Calculated properties

formula & symmetry & system & theory & remark & result \\
\hline
C3H3IO2 & Cmce & at 1 GPa & LDA & - & calculated smallest direct gap 2.411 eV \\
Sn2GePb & I-42d & -0.75% uniaxial strain along [001] & LDA & - & calculated band gap 0.00 eV \\
zirconium gallium silicide (Zr4GaSi) & I422 & at 1.5 GPa & r2SCAN+SOC & - & density of states within about 0.2 eV of the Fermi level 0.693 states/eV per atom \\
Fe4MnGa5 intermetallic & P4/mmm & - & PBEsol & - & formation energy -0.11 eV/atom \\
Ni8CuRhAl10 intermetallic & I4/mmm & +3% biaxial strain in the (001) plane & r2SCAN & - & density of states within about 0.4 eV of the Fermi level 0.409 states/eV per atom; energy relative to the unstrained cell 11.89 meV/atom; mean in-plane stress, positive in tension 5.298 GPa \\
MnPdSb4 & P2/m & spins up-down-up-down & PBEsol & - & volume 21.4 Å³/atom \\
WPdTe3Se & P3m1 & - & AM05 & - & calculated band gap 0.00 eV \\
MnSTe & F-43m & - & PBEsol0 & doubtful & calculated band gap 1.02 eV \\
Rh2SiAs & Pmc21 & - & r2SCAN+SOC & doubtful: it includes the strain energy of another functional's geometry & formation energy -0.70 eV/atom \\
MnGeCl4 & C2/m & - & rVV10 & - & bulk modulus 24 GPa \\
CrAl5 intermetallic & P-62m & - & SCAN+rVV10 & - & density of states within about 0.2 eV of the Fermi level 0.572 states/eV per atom; spin polarisation near the Fermi level -43.17 %; largest spin moment on one atom 2.308 μB \\
Sb6S2Se2Te5 & C2/m & - & TM & - & calculated smallest direct gap 0.423 eV \\
tungsten manganese germanide (WMn2Ge) & P4/mmm & - & rSCAN & - & bulk modulus 270 GPa \\
BaZn2Bi2 intermetallic & I4/mmm & +1.5% uniaxial strain along [110] & BEEF-vdW & doubtful: the k-mesh, or the interpolation on it, may be too coarse & energy relative to the unstrained cell 0.330 meV/atom; uniaxial stress, positive in tension 0.200 GPa \\
C8H18N2Te4 & C2/m & at 2 GPa & r2SCAN+D3(BJ) & - & lowest optical phonon at the zone centre (negative if imaginary) -64.89 cm⁻¹ \\
Sc4ZrN5 & I4/m & -1% biaxial strain in the (100) plane & HSE06 & - & density of states within about 0.2 eV of the Fermi level 0.121 states/eV per atom; energy relative to the unstrained cell 3.811 meV/atom; mean in-plane stress, positive in tension -5.473 GPa \\
magnesium zinc selenide (MgZn3Se4) & P3m1 & on the lattice of MgZn3S4 & vdW-DF-cx & - & hole mass (harmonic mean over directions) 0.364 m_e \\
barium manganese tungsten oxide (BaMnWO6) & P312 & - & PBEsol & - & shear modulus (Hill average) 40.76 GPa; Young's modulus (Hill average) 108.0 GPa; elastic constant C11 210.5 GPa; elastic constant C12 101.2 GPa; elastic constant C13 60.79 GPa; elastic constant C33 115.7 GPa \\
Ga4Al4TeSe7 & P3m1 & +1.5% biaxial strain in the (0001) plane, other dimensions held & HSE06+D3(BJ) & - & calculated smallest direct gap 1.807 eV \\
Ni7Mg intermetallic & Fm-3m & - & r2SCAN & doubtful & longitudinal speed of sound in a polycrystal 6.001 km/s; transverse speed of sound in a polycrystal 3.239 km/s; elastic Debye temperature 483.4 K \\
Al5P2Sb3 & Imm2 & - & PBEsol & - & formation energy -0.25 eV/atom \\
scandium iron gallium germanide (Sc2FeGa4Ge2) & I4/mmm & - & LDA & - & density of states within about 0.2 eV of the Fermi level 0.397 states/eV per atom \\
lanthanum copper oxide (LaCuO3) & R-3c & - & PBEsol+DMFT & - & largest lasting moment of a d shell in the paramagnet 0.106 μB; largest instantaneous moment of a d shell 0.941 μB; mass enhancement of the quasiparticles 1.322 \\
cesium palladium sulfide (Cs2PdS2) & Cmc2_1 & - & PBEsol & - & volume 29.0 Å³/atom \\